* Ra(AsF6)2 [P1, No. 1]: r2SCAN+rVV10 shifted to the HSE06 gap zero-frequency electronic refractive index 1.44, electronic contribution to the dielectric constant 2.08, refractive index at 589 nm 1.45, long-wavelength birefringence 0.006, birefringence value (Δn) at λ = 589 nm 0.006, Abbe number 100
* NaInI4 [P21/c, No. 14]: r2SCAN+rVV10 shifted to the HSE06 gap zero-frequency electronic refractive index 2.00, electronic contribution to the dielectric constant 4.01, refractive index at 589 nm 2.09, long-wavelength birefringence 0.051, birefringence value (Δn) at λ = 589 nm 0.060, Abbe number 14